According to DD-RSH-CAM, Co on the Si site in ordered Ge0.25Si0.75 (P-4m2, no. 115) (an ordered alloy, on the 1c site with 4 Si neighbours at a mean 2.36 Å) (remark: this method missed its lab check on levels) has a classical barrier to nonradiative capture (electron capture at charge 0) of 0.41 eV.